Calculated properties

| formula | space group | system | functional | remark | result |
|---|---|---|---|---|---|
| Ta₈Pd | - | (100)-oriented film, ~10 Å thick, outermost Ta replaced by Ti | PBEsol | doubtful | net magnetization 0.05 μB per atom |
| ScHfN₂ | P4/mmm | - | LDA | - | theoretical band gap 0.00 eV |
| Cs3Tl2GaO6 | C2/m | - | HSE06 | - | volume 16.9 Å³ per atom |
| B3Si | Imma | Ge substituting for B (site 4 of 4), 1 in 24 | r2SCAN | - | ΔE_sub 3.32 eV |
| SmAuBi₂ (1 0 0) surface | P4/nmm | 4.6 Å thick | PBEsol | - | mean nearest-neighbour distance 2.881 Å; extent of the slab's atomic coordinates along the surface normal 3.538 Å; min. internuclear distance 2.801 Å |
| ordered Hf₀.₈Zr₀.₂C (1 1 0) surface | I4/m | 15.5 Å thick | HSE06 | - | vacuum work function 3.92 eV |
| K₂MnF₅ | P4/mmm | - | CHGNet 0.3.0 (machine-learned potential) | not the ground state | elastic stiffness constant C11 31.50 GPa; elastic stiffness constant C12 4.39 GPa; elastic stiffness constant C13 8.65 GPa; elastic stiffness constant C33 72.57 GPa; elastic stiffness constant C44 -5.95 GPa; max. Γ phonon freq. (computed cell) 419.4 cm^-1 |
| La₃Ga₃Al₈ | Immm | point defect Sn_{Ga} (10-fold site), 1/9 substitution | PBEsol | - | a 4.434 Å; cell length b 10.17 Å; c lattice constant 12.89 Å; mean dopant-site bond length (CN = 10) 3.035 Å; ΔV_atom/V_atom 1.160 % |
| MnPd₆In | P4/mmm | point defect Pb_{In}, 1/4 substitution | r2SCAN+rVV10 | - | D(E) averaged from about 0.4 eV below to about 0.4 eV above E_F 0.710 states/eV per atom; spin polarization ratio near the Fermi energy -5.12 %; total spin magnetic moment of the cell 18.6 μ_B; maximum local spin moment 4.209 μ_B |
| KNaZnO2 | C2/c | (001) surface, 4.4 Å film | PET-OMat-S (machine-learned potential) | - | E_surf 0.37 J/m^2 |
| ScMg₂Cu₂ | P1̄ | - | HSE12s | - | theoretical band gap 0.00 eV |
| RhGa₄Al | I4/mcm | - | HSE06 | - | elastic stiffness constant C33 211.9 GPa; elastic stiffness constant C44 16.60 GPa; ν_H 0.355 |
| beta-InSe | - | Re substituting for Se, 25% Re | HSE06 | doubtful: a missing or small moment may come from starting with too little spin, or none | total spin magnetic moment of the cell 0.000 μ_B; maximum local spin moment 0.000 μ_B |
| ordered SnS₁.₅Te₀.₅ | C2/m | - | rVV10 | doubtful: it relaxed to a cell whose proportions differ from the given one's by over 8% | E_form -0.37 eV atom⁻¹ |
| CoAl₁₂ (0 0 1) surface | Im3̄ | 3.7 Å thick | PBEsol | - | vacuum work function 4.08 eV |
| Ca₅InSi₂ | Fmmm | point defect Ca_{In}[0], 32-atom supercell, referenced to the pure elements | r2SCAN | - | ΔE_f 2.51 eV |
| Si₂CN₄ | Pc | point defect Ni_{Si}, 1/8 substitution | r2SCAN | - | a 7.346 Å; cell length b 5.510 Å; c lattice constant 4.898 Å; mean dopant-site bond length (CN = 4) 1.863 Å; ΔV_atom/V_atom 0.718 % |
| SrZn₁₁ | I4₁/amd | - | optB88-vdW | - | D(E) averaged from about 0.4 eV below to about 0.4 eV above E_F 0.190 states/eV per atom |
| Ti5SiCN3 | Imm2 | - | PBEsol | - | E_form -1.22 eV atom⁻¹ |
| D03 Fe₃Si | - | point defect Co_{Si}, 1/8 substitution | PBEsol+DMFT | - | maximum long-time d-shell magnetic moment in the paramagnetic phase 2.315 μ_B; maximum short-time (τ = 0) d-shell moment 2.596 μ_B |
| Na₂B₂Se₇ | P1̄ | point defect V_{B}[0], 44-atom supercell, referenced to the pure elements | HSE06 | - | ΔE_f 2.36 eV |
| Mg₃RuZn₈ | P3m1 | - | AM05 | - | D(E) averaged from about 0.4 eV below to about 0.4 eV above E_F 0.252 states/eV per atom |
| Ta₃W₂C₅ (0 1 0) surface | Immm | 6.6 Å thick | r2SCAN | - | mean nearest-neighbour distance 2.126 Å; extent of the slab's atomic coordinates along the surface normal 4.611 Å; min. internuclear distance 1.995 Å |
| Ta₄Co₅ | I4/mmm | - | PBEsol | - | volume 13.3 Å³ per atom |